First-principles data

[DFT-r2SCAN] L12 Fe3Ga (space group Pm-3m, No. 221), hydrogen interstitial (remark: in a cell of 8 atoms): single-atom hydrogen binding energy in the host = 0.08 eV, change in cell volume induced by one extra hydrogen atom = 1.9 Å³
[DFT-HSE06] Si39C41 (space group P1, No. 1): calculated VBM–CBM gap = 3.05 eV
[DFT-r2SCAN] Ba2Sc4Os2SnGe (space group P4/nmm, No. 129): volume = 25.3 Å³ per atom
[DFT-r2SCAN] CoBe2 (space group Cmmm, No. 65): net magnetization = 0.00 μB/atom
[DFT-r2SCAN] Sr2NiRuO6 (space group P4/mbm, No. 127) (remark: the magnetic order is undecided): highest magnetic moment on any atom = 1.47 μ_B, magnetisation μ0M = 0.38 T, magnitude of the spin polarization at the Fermi level = 80 %, min(E_non-FM) − EFM = 3 meV per magnetic atom
[DFT-r2SCAN] Zr3Tl2C2 (space group R-3m, No. 166): formation energy from the elements = -0.66 eV per atom
[DFT-r2SCAN] HgIn2Ge2Si3As4 (space group Cc): crystal density = 5.45 g/cm^3, decomposition energy (negative if stable) = 92 meV per atom, E_coh = 3.28 eV per atom
[DFT-r2SCAN] OsIrSiP7 (space group P1, No. 1), (14-1) surface (remark: may be polar): γ_surf = 1.43 J/m^2
[r²SCAN+rVV10] Mg2RhGa (space group Fm-3m, No. 225), (331) surface: work function Φ = 3.84 eV
[r²SCAN+rVV10] K2BiSbTe4 (space group R-3m, No. 166): formation energy from the elements = -0.67 eV per atom
[DFT-r2SCAN] Cr2FeC2 (space group Cmcm, No. 63): crystal density = 6.78 g/cm^3, decomposition energy (negative if stable) = 149 meV per atom, E_coh = 5.23 eV per atom, electronic density of states at the Fermi level N(EF) = 0.58 per eV per atom
[r²SCAN+rVV10] Li3Al2H9 (space group P63/m, No. 176): volume = 13.4 Å³ per atom
[DFT-r2SCAN] Ag2Hg2SiSe3S2 (space group P1, No. 1): volume = 25.1 Å³ per atom
[DFT-r2SCAN] Mn2Pd7I (space group I4/mmm, No. 139): crystal density = 9.45 g/cm^3, decomposition energy (negative if stable) = 37 meV per atom, E_coh = 3.96 eV per atom, electronic density of states at the Fermi level N(EF) = 0.78 per eV per atom
[r²SCAN+rVV10] CdBeSiTe4 (space group I-4, No. 82): net magnetization = 0.00 μB/atom
[DFT-r2SCAN] tungstic oxide (space group P-3m1, No. 164): crystal density = 6.74 g/cm^3, decomposition energy (negative if stable) = 7 meV per atom, E_coh = 6.43 eV per atom [expt.: WO3 (P21/c): cohesive energy = 2439.8 kJ/mol, or 6.3217 eV per atom (enthalpy of atomisation at 298.15 K); WO3 (monoclinic, P21/c): density = 7.2 g/cm³]
[DFT-r2SCAN] SrCa(O2)(OH)2 (space group C2/m, No. 12): volume = 12.7 Å³ per atom
[DFT-r2SCAN] V5B12 (space group R-3m, No. 166), (11-26) surface: γ_surf = 2.91 J/m^2
[HSEsol] Mg14Cd7Zn14GeSe34 (space group Cm, No. 8): calculated band gap with SOC = 1.38 eV, crystal density = 4.61 g/cm^3, decomposition energy (negative if stable) = 56 meV per atom
[DFT-r2SCAN] Cu7HgTeI7 (space group R3m): net magnetization = 0.00 μB/atom
[DFT-HSE06] Na15CuMo8O32 (space group R-3m, No. 166): calculated VBM–CBM gap = 3.20 eV
[DFT-r2SCAN] titanium diboride (space group I41/amd, No. 141): crystal density = 4.55 g/cm^3, decomposition energy (negative if stable) = 22 meV per atom, E_coh = 6.78 eV per atom, electronic density of states at the Fermi level N(EF) = 0.05 per eV per atom [expt.: TiB2 (AlB2 type, P6/mmm): density = 4.52 g/cm³ (X-ray density); TiB2 (P6/mmm): cohesive energy = 1860 kJ/mol, or 6.426 eV per atom]
[DFT-r2SCAN] LiTa3Os4 (space group I41/amd, No. 141), (213) surface: γ_surf = 3.31 J/m^2
[DFT-HSE06] Cu3AuTiS4 (space group P-43m, No. 215): calculated VBM–CBM gap = 2.23 eV